1. h-BN in P63/mmc, substitutional Bi on the B site: HSE06 nearest-neighbor Bi-N distance (charge state +1) 2.02 Å, off-centre displacement of the Bi atom at charge +1 0.97 Å, nearest-neighbor Bi-N distance (charge state 0) 2.05 Å, off-centre displacement of the Bi atom at charge 0 0.92 Å, nearest-neighbor Bi-N distance (charge state -2) 2.13 Å, off-centre displacement of the Bi atom at charge -2 1.15 Å